Calculated properties

| Crystal | Space group | Case | Functional | Remark | Result | measured |
|---|---|---|---|---|---|---|
| Rb3CuO2 | R-3c | +0.75% shear strain between [0001] and [11-20] | DFT (PBE) | - | mean nearest-neighbour distance 2.365 angstrom; shortest bond length from Cu to its first coordination sphere 1.820 angstrom; d_max from Cu to its first coordination shell 1.820 angstrom | - |
| PtIrSi4 | #123 | +3% shear deformation between [100] and [001] | DFT (PBE) | - | calculated electronic band gap 0.00 eV | - |
| Bi4AuPdSb4 | #21 | - | DFT (PBE) | - | V/N 28.8 A^3/atom | - |
| In2Zn2CdO6 | #160 | (11-20)-plane biaxial strain: -0.8% | DFT (PBEsol) | - | c-axis length 42.73 angstrom; calculated density 6.414 g/cm3; mean nearest-neighbour distance 2.036 angstrom; shortest bond length from In to its first coordination sphere 1.996 angstrom; d_max from In to its first coordination shell 2.248 angstrom; ε_⊥ (normal to the (11-20) plane) 0.928 % | - |
| t-hafnium oxide | - | under uniaxial strain of +1% in the [001] direction, other dimensions fixed | RPBE | - | calculated electronic band gap 4.89 eV | HfO2 (phase not stated): band gap 6.0 eV (gate oxide) |
| CoMgO2 | #166 | - | DFT (PBE) | doubtful: it includes the strain energy of another functional's geometry | heat of formation -1.70 eV per atom | - |
| ordered Mg2Cd0.5Zn0.5As2 | #6 | (100)-plane biaxial strain: -1.5% | DFT (PBEsol) | - | unit cell dimension a 6.626 angstrom; unit cell dimension b 4.246 angstrom; c-axis length 7.185 angstrom; calculated density 4.721 g/cm3; mean nearest-neighbour distance 2.617 angstrom; shortest bond length from Cd to its first coordination sphere 2.663 angstrom | - |
| manganese metagermanate | #161 | - | HSEsol | not the ground state | magnetic moment per atom 1.00 μ_B/atom | - |